Calculated properties

r²SCAN+rVV10 gives the band of the bend of CH bonded to two C and Hf (the 4th highest in wavenumber of 5 such; 2 modes per cell) at the reacting site after the step O-Hf(C5H5)(NMe2)(OH)* + H2O → O-Hf(C5H5)(OH)2* + HNMe2 (earlier: HfCp(NMe2)3 binds at O-H and loses NMe2 as HNMe2, then H2O replaces the grafted group's NMe2 with OH, releasing HNMe2) on hydroxylated α-cristobalite SiO₂(101) (single silanols, 4.9 OH/nm²) (in-plane cell area of 1.6 nm²) (remark: not checked against measurements; the product may have lower forms) an infrared intensity (per cell, field normal to the surface) of 0.3 km/mol.
r²SCAN+rVV10 predicts that a polar o-phase (Pca21) Hf₀.₅Zr₀.₅O₂ (111) layer between two grounded Pt (111) contacts (6 cation planes thick, ordered alloy, fcc Pt strained to fit the film, abrupt single-domain model, polarization counted from cubic fluorite, with 1/2 O added and 1/2 H added for each outermost cation at its top interface, polarized toward the top interface) (remark: not checked against measurements; an electrode reconstructed) has an out-of-plane polarization in the film's middle as a share of the bulk's of 113 %.
LDA on r²SCAN+rVV10 geometries gives a freestanding (100)-oriented tetragonal Hf₀.₅Zr₀.₅O₂ (P42/nmc) thin film with a thickness of 8 cation layers (indexing cell 3.6 × 3.6 × 5.2 Å, alternate-plane Hf/Zr order, adsorbate per face: 3 O as peroxide per 37 Å²) (remark: not checked against measurements) an energy of the crystal that it was cut from relative to the bulk monoclinic (P21/c) phase of 84.5 meV per cation.
r2SCAN meta-GGA gives Nb on Hf's site next to Si on Hf's site in monoclinic HfO2 in P21/c (net spin 1 μB at charge -2 and 2 μB at charge -3) (remark: may be a broken-symmetry spin state; the pair isn't bound at some charges) a mass-weighted displacement ΔQ between the charge states (-2/-3) of 1.72 amu^½ Å and a largest displacement of an atom between the charge states (-2/-3) of 0.12 Å.